Computed values

r²SCAN+rVV10 run on glassy Hf0.55Sc0.25Al0.2O0.71N0.71 (remark: a learned potential made the glass) finished: mass density (ρ) = 7.32 g cm⁻³
r²SCAN+rVV10 run on glassy Si11Te89 (remark: a learned potential made the glass) finished: mass density (ρ) = 5.333 g cm⁻³, Young's modulus = 18.509 GPa, average atomic coordination = 2.407, average nearest-neighbor bond length = 2.741 Å, formation energy relative to the pure elements = 0.093 eV/atom
r²SCAN+rVV10 run on glassy 42.6Ta2O5–21.3Sc2O3–27.9HfO2–8.2SiO2 (mol%) (remark: a learned potential made the glass) finished: mass density (ρ) = 7.15 g cm⁻³
r²SCAN+rVV10 run on amorphous Ti75Nb20Ge5 oxide (remark: a learned potential made the glass) finished: mass density (ρ) = 4.005 g cm⁻³, Young's modulus = 108.186 GPa, average coordination number of the cations = 5.479, average nearest-neighbor bond length = 1.935 Å, formation energy relative to the pure elements = -3.106 eV/atom
r²SCAN+rVV10 run on glassy 83.5Ta2O5–16.5TiO2 (mol%) (remark: a learned potential made the glass) finished: mass density (ρ) = 7.265 g cm⁻³, Young's modulus = 94.057 GPa, average coordination number of the cations = 5.622, average nearest-neighbor bond length = 1.954 Å, formation energy relative to the pure elements = -3.047 eV/atom
r²SCAN+rVV10 run on glassy Si0.73Mg0.27O1.195N0.357 (remark: a learned potential made the glass) finished: mass density (ρ) = 2.677 g cm⁻³, Young's modulus = 111.274 GPa, average coordination number of the cations = 4.153, average nearest-neighbor bond length = 1.781 Å, formation energy relative to the pure elements = -2.481 eV/atom
r²SCAN+rVV10 run on glassy 75SnO2-25ZnO (mol%) (remark: a learned potential made the glass) finished: mass density (ρ) = 6.434 g cm⁻³, Young's modulus = 126.969 GPa, average coordination number of the cations = 5.523, average nearest-neighbor bond length = 2.054 Å, formation energy relative to the pure elements = -1.716 eV/atom
r²SCAN+rVV10 run on amorphous Si13Sb7Te80 (remark: a learned potential made the glass) finished: mass density (ρ) = 5.269 g cm⁻³, Young's modulus = 18.957 GPa, average atomic coordination = 2.447, average nearest-neighbor bond length = 2.713 Å, formation energy relative to the pure elements = 0.057 eV/atom